DFT results

OH-terminated α-quartz SiO2(0001) (geminal silanols, 9.7 OH/nm²), etch step (*O)2SiF2 + SF4(g) → (*O)SiF3 + *OSF3 (SF4 breaking the Si-O back bond), 1.44 nm² cell; HSE06-D3(BJ)//r²SCAN+rVV10 with a CCSD(T) cluster correction (remark: r2SCAN+rVV10 missed its lab check on barriers); activation barrier (from the adsorbed state): 2.44 eV; transition-state energy (relative to the separated reactants): 1.95 eV; reverse barrier: 0.38 eV
H-terminated Si(001)-(2×1) under +1.5% in-plane strain, reaction Si3H8(g) + H* → SiH3* + Si2H6(g) (exchange with a surface group; the molecule's Si atom gives one of its own H atoms to the leaving group, and takes the surface's) at a surface Si atom, 2.44 nm² cell; ωB97M-V//r²SCAN+rVV10 (remark: not checked against measurements; the saddle covers only part of the step); activation barrier (from the adsorbed state): 2.06 eV; transition-state energy (relative to the separated reactants): 1.44 eV; reverse barrier (from the adsorbed products): 2.06 eV; overall barrier (largest rise from any state to a later one, desorption included): 2.06 eV